Calculations on ordered SnSe₁.₅S₀.₅ (Pmn2₁) with r2SCAN+rVV10 yield an E_f of -0.5 eV atom⁻¹.

Calculations on Li₃NiCoMnO₆ (C2) with r2SCAN+U yield an E_f of -1.9 eV atom⁻¹.

Calculations on CuMgSi₂O₆ (C2/c) with DFT-r2SCAN yield an E_f of -2.5 eV atom⁻¹.

Calculations on Sr2Ga3Al4Ge (P-4m2) with DFT-r2SCAN yield an E_f of -0.4 eV atom⁻¹.

With DFT-r2SCAN, we obtain for La₂Rh₃PtGa₄ (P4̄m2) an E_f of -0.9 eV atom⁻¹.

With r2SCAN+rVV10, we obtain for C₁₆H₂₈Cl₂F₆P₂Pd (P1̄) an E_f of -0.4 eV atom⁻¹.

With DFT-r2SCAN, we obtain for EuMgGa3 (I-4m2) an E_f of -0.5 eV atom⁻¹.

With DFT-r2SCAN, we obtain for Sc₆Al₂CN (Fm3̄m) an E_f of -1.0 eV atom⁻¹.

Calculations on KSb₂O₄(PO₄) (C2/c) with DFT-r2SCAN yield an E_f of -1.9 eV atom⁻¹.

Calculations on Rb₂K₄Co₂O₅ (P4₂/mnm) with r2SCAN+U yield an E_f of -1.4 eV atom⁻¹.

Calculations on MgZr₄SnC₂ (P6̄m2) with DFT-r2SCAN yield an E_f of -0.7 eV atom⁻¹.

With DFT-r2SCAN, we obtain for Cr₉FeB₆ (I4/m) an E_f of -0.3 eV atom⁻¹.

Calculations on BaHgZnF₆ (P312) with DFT-r2SCAN yield an E_f of -2.8 eV atom⁻¹.

Calculations on La₂Co₃NiP₄ (P4̄m2) with DFT-r2SCAN yield an E_f of -1.0 eV atom⁻¹.

Calculations on C₂₀H₃₀MnN₁₆O₄S₂ (P1̄) with r2SCAN+rVV10 yield an E_f of -0.1 eV atom⁻¹.

Calculations on RbBa₂CrBr₈ (P2/m) with r2SCAN+U+rVV10 yield an E_f of -1.9 eV atom⁻¹.

Calculations on K3LiU2Te6 (C2/m) with r2SCAN+rVV10 yield an E_f of -1.2 eV atom⁻¹.

Calculations on Sr₂AgGa (P4/mmm) with DFT-r2SCAN yield an E_f of -0.3 eV atom⁻¹.

Calculations on HfZr₂Ni₉ (P4/mmm) with DFT-r2SCAN yield an E_f of -0.4 eV atom⁻¹.

With DFT-r2SCAN, we obtain for NbIr (P2₁/m) an E_f of -0.6 eV atom⁻¹.

With r2SCAN+rVV10, we obtain for Ba₄LaS₅ (I4/m) an E_f of -2.4 eV atom⁻¹.

With DFT-r2SCAN, we obtain for Ba₃Pd₂Au₃ (Cmcm) an E_f of -0.7 eV atom⁻¹.

Calculations on Ca₂PdGa₃Al₄ (P4̄m2) with DFT-r2SCAN yield an E_f of -0.5 eV atom⁻¹.

Calculations on La2YCoIn (P4/mmm) with DFT-r2SCAN yield an E_f of -0.3 eV atom⁻¹.